[r2SCAN meta-GGA] FeNiCuGe (space group No. 47): mass per unit volume = 8.76 g/cm3, E_coh = 4.29 eV atom⁻¹, total density of states (TDOS) at EF = 0.525 per eV per atom
[r2SCAN meta-GGA] Ca2AgTcO6 (space group No. 14): mass per unit volume = 5.06 g/cm3, formation energy with respect to competing phases = 21 meV per atom, E_coh = 5.07 eV atom⁻¹
[r2SCAN meta-GGA] WTeO5 (space group No. 4): mass per unit volume = 5.97 g/cm3, formation energy with respect to competing phases = 24 meV per atom, E_coh = 5.24 eV atom⁻¹
[r2SCAN meta-GGA] ThAg2As2 (space group No. 164): mass per unit volume = 8.69 g/cm3, formation energy with respect to competing phases = 21 meV per atom, E_coh = 4.20 eV atom⁻¹
[rev-vdW-DF2] Th2Se5 (space group No. 137): mass per unit volume = 8.37 g/cm3, formation energy with respect to competing phases = -64 meV per atom, total density of states (TDOS) at EF = 0.09 per eV per atom; vs expt.: density 8.21 g/cm³ (tetragonal, directly measured, not X-ray)
[r2SCAN meta-GGA] NbFeSi (space group No. 62): mass per unit volume = 7.06 g/cm3, formation energy with respect to competing phases = -55 meV per atom, E_coh = 5.82 eV atom⁻¹, total density of states (TDOS) at EF = 0.59 per eV per atom
[r2SCAN+rVV10] Cs3Ta3O6(BO3)2 (space group No. 157): mass per unit volume = 6.96 g/cm3, formation energy with respect to competing phases = 22 meV per atom, E_coh = 6.56 eV atom⁻¹
[r2SCAN+D4] beta-SbO2: mass per unit volume = 6.70 g/cm3, formation energy with respect to competing phases = -90 meV per atom; vs expt.: SbO2 (phase not stated): density 6.695 g/cm³ (specific gravity)
[r2SCAN meta-GGA] LuRuZn2 (space group No. 225): mass per unit volume = 10.49 g/cm3, E_coh = 3.59 eV atom⁻¹, total density of states (TDOS) at EF = 1.11 per eV per atom
[r2SCAN+rVV10] PbLa2S4 (space group No. 122): mass per unit volume = 6.04 g/cm3, formation energy with respect to competing phases = 4 meV per atom, E_coh = 5.41 eV atom⁻¹
[r2SCAN meta-GGA] ZnBe2S3 (space group No. 36): mass per unit volume = 3.11 g/cm3, formation energy with respect to competing phases = 14 meV per atom, E_coh = 4.12 eV atom⁻¹
[r2SCAN meta-GGA] RbLaAu2Hg2 (space group No. 164): mass per unit volume = 9.42 g/cm3, formation energy with respect to competing phases = 52 meV per atom, E_coh = 2.61 eV atom⁻¹, total density of states (TDOS) at EF = 0.68 per eV per atom
[r2SCAN meta-GGA] NaLi2BrCl2 (space group No. 36): mass per unit volume = 2.16 g/cm3, formation energy with respect to competing phases = 31 meV per atom, E_coh = 3.31 eV atom⁻¹
[r2SCAN meta-GGA] Ba2TiSnO6 (space group No. 166): mass per unit volume = 6.65 g/cm3, formation energy with respect to competing phases = 6 meV per atom, E_coh = 5.84 eV atom⁻¹
[r2SCAN+rVV10] Eu2SnCl6 (space group Immm): mass per unit volume = 4.32 g/cm3, E_coh = 4.06 eV atom⁻¹
[r2SCAN+rVV10] HgAsO3 (space group No. 162): mass per unit volume = 6.91 g/cm3, E_coh = 3.56 eV atom⁻¹
[r2SCAN meta-GGA] Pt2B (space group No. 123), spin-unpolarized: mass per unit volume = 16.62 g/cm3, E_coh = 5.75 eV atom⁻¹, total density of states (TDOS) at EF = 0.421 per eV per atom
[r2SCAN+D4] NbO2Br (space group No. 40): mass per unit volume = 4.84 g/cm3, formation energy with respect to competing phases = -9 meV per atom
[r2SCAN meta-GGA] MgZn4As3Br (space group No. 186): mass per unit volume = 4.93 g/cm3, formation energy with respect to competing phases = 137 meV per atom, E_coh = 2.34 eV atom⁻¹
[r2SCAN+rVV10] TiCuBe2 (space group No. 225): mass per unit volume = 4.98 g/cm3, formation energy with respect to competing phases = 142 meV per atom, E_coh = 4.31 eV atom⁻¹, total density of states (TDOS) at EF = 0.37 per eV per atom
[r2SCAN meta-GGA] Li2AuSn2 (space group No. 141): mass per unit volume = 7.18 g/cm3, formation energy with respect to competing phases = -32 meV per atom, E_coh = 3.09 eV atom⁻¹, total density of states (TDOS) at EF = 0.27 per eV per atom
[r2SCAN meta-GGA] ScZr2S4 (space group No. 123): mass per unit volume = 4.29 g/cm3, E_coh = 5.75 eV atom⁻¹, total density of states (TDOS) at EF = 0.36 per eV per atom
[r2SCAN+rVV10] Rb2ZrTe2Se (space group No. 36): mass per unit volume = 4.12 g/cm3, formation energy with respect to competing phases = 34 meV per atom, E_coh = 3.86 eV atom⁻¹
[r2SCAN meta-GGA] Na3Sc7S12 (space group No. 12): mass per unit volume = 2.79 g/cm3, E_coh = 5.12 eV atom⁻¹